At the r2SCAN+SOC level, substitutional lead on the antimony site in Hf2GeSb (space group R3m, no. 160) (1 in 13) shows an average DOS within approximately ±0.4 eV of the Fermi level of 0.500 states/eV per atom. At the r2SCAN+D3(BJ)-ATM level, RuIrCu (space group P4/nmm, no. 129) shows a V/N of 13.1 Å3/atom. According to GGA-PBEsol, Pd2Cu7Al2Sn (space group Imm2, no. 44) has a V/N of 13.1 Å3/atom. According to MACE-MPA-0+D3(BJ) (machine-learned potential), Ba2In2O5 (space group C2/m, no. 12) has a ΔE_f of -2.22 eV per atom. According to r²SCAN, substitutional aluminum on the zinc site (site 1 of 2) in Mg2Hg3Zn2Te7 (space group P1, no. 1) (1 in 4) has a ΔE_sub of 0.82 eV. According to GGA-PBEsol, substitutional titanium on the nickel site in A15 V3Ni (1 in 8) has a ΔE_sub of 1.00 eV. According to HSE, substitutional copper on the zinc site (site 1 of 3) in Mg2Zn3Se2Te3 (space group Cm, no. 8) (1 in 9) has a theoretical largest energy gap near the Fermi level of 1.224 eV and a theoretical HOMO-LUMO energy gap ΔE_HL of 0.000 eV. At the r²SCAN level, the (100) surface of Pd6CuZn2 (space group Fmmm) (8.0 Å film) shows a work function of 4.89 eV. At the r²SCAN level, Pd8Au2Te (space group C2/m, no. 12) shows an a of 14.28 Å, a lattice parameter b of 4.118 Å, a c of 6.123 Å, a ρ_calc of 13.02 g/cm³, an average nearest-neighbor distance of 2.757 Å and a conventional unit-cell parameter β of 103.4 degrees. At the SevenNet-0 (machine-learned potential) level, Cd2HgO3 (space group Imm2) shows a ΔE_f of -0.76 eV per atom. At the rMS-RPBEl level, neutral aluminum on the gold site (4-fold site) in Au4AlP10 (space group R3m, no. 160) (30-atom cell, from the pure elements) (remark: doubtful: it includes the strain energy of another functional's geometry) shows a formation energy of 0.14 eV. According to GGA-PBEsol, substitutional vanadium on the titanium site (site 1 of 3) in ZrTi3Pt4Si4 (space group Pm, no. 6) (1 in 6) has an average DOS within approximately ±0.4 eV of the Fermi level of 0.464 states/eV per atom, a spin polarization P close to the Fermi level of 6.38 %, a total magnetization of the cell of 0.640 Bohr magnetons and a largest on-site spin moment of 0.697 Bohr magnetons. At the GGA-PBEsol level, the (010) surface of CdSnO3 (space group P21/m, no. 11) (9.8 Å film) shows a conduction band minimum below the vacuum level of 5.29 eV. According to LDA, Pb2Sn6Se7S (space group Cm) (remark: doubtful: it includes the strain energy of another functional's geometry) has a ΔE_f of -0.50 eV per atom. According to MGGAC, a neutral palladium vacancy in Pd3TlH (space group Pm-3m, no. 221) (40-atom cell) has an average DOS within approximately ±0.4 eV of the Fermi level of 0.121 states/eV per atom. At the N12 level, substitutional palladium on the gold site in L12 AuCu3 (1 in 8) (remark: doubtful) shows a ΔE_sub of -0.35 eV. According to HSE, Se substituting for Te in TaSiTe (space group P4/nmm) (1 in 8) has an average DOS within approximately ±0.4 eV of the Fermi level of 0.349 states/eV per atom. At the r²SCAN level, a neutral silicon vacancy in YRh2GaSi (space group P4/nmm, no. 129) (30-atom cell, from the pure elements) shows a formation energy of 3.17 eV. According to r²SCAN, the (11-20) surface of FrYO2 (space group P63/mmc) (3.5 Å film) has an E_surf of 0.47 J/m². At the GGA-PBEsol level, a neutral oxygen vacancy (next to 2 Cu and 1 Ru) in RuCuO4 (space group Pnc2, no. 30) (24-atom cell) shows an average DOS within approximately ±0.4 eV of the Fermi level of 0.631 states/eV per atom. According to LDA, Ni3Co4Ru (space group P4/mmm) has an average DOS within approximately ±0.4 eV of the Fermi level of 1.504 states/eV per atom, a spin polarization P close to the Fermi level of -29.30 % and a largest on-site spin moment of 1.220 Bohr magnetons. At the revTPSS level, neutral arsenic on the phosphorus site (site 2 of 2) in GaAl6P4As3 (space group Imm2, no. 44) (28-atom cell, from the pure elements) (remark: doubtful: it includes the strain energy of another functional's geometry) shows a formation energy of 0.29 eV. According to GGA-PBEsol, Sb substituting for Si (site 5 of 10) in Si5C (space group Cm) (3.33% Sb) has an average DOS within approximately ±0.4 eV of the Fermi level of 0.123 states/eV per atom. At the HSE level, CsKSb3 (space group Fmmm, no. 69) shows a theoretical largest energy gap near the Fermi level of 0.296 eV and a theoretical HOMO-LUMO energy gap ΔE_HL of 0.296 eV.